underdense amorphous InGaZnO4 of density 5.53 g/cm³, O atom (of those within 4 Å) whose 1s level changes most at an O vacancy (charge +2) | HSE06 on r2SCAN geometries (remark: such values missed their lab check; a learned potential made the glass; some sites include a lasting rearrangement of the glass) | average magnitude of C_Q = e²qQ/h for ¹⁷O across 32 sites: 4.41 MHz | lowest absolute value of C_Q(¹⁷O) across 32 sites: 1.76 MHz | max abs(C_Q) of ¹⁷O over 32 sites: 7.17 MHz | site-to-site variation in the absolute ¹⁷O quadrupole coupling constant C_Q (1σ, 32 sites): 1.57 MHz | 5-site mean of the magnitude of C_Q = eQV_zz/h for O-17 bound to 2 In and 1 Ga: 5.84 MHz | size of the quadrupole coupling C_Q of ¹⁷O (mean over the 3 sites where it's bonded to 2 In, 1 Ga and 1 Zn): 4.06 MHz
amorphous In-Ga-Zn oxide (In:Ga:Zn = 2:1:1), O atom (of those within 4 Å) whose 1s level changes most at an O vacancy (charge +2) | LAK on r2SCAN geometries (remark: such values missed their lab check; a learned potential made the glass; some sites aren't minima in HSE06; some sites include a lasting rearrangement of the glass) | 3-site mean of the magnitude of C_Q = eQV_zz/h for O-17 bound to 2 In and 2 Zn: 2.79 MHz | size of the quadrupole coupling C_Q of ¹⁷O (mean over the 5 sites where it's bonded to 1 In, 1 Ga and 1 Zn): 4.11 MHz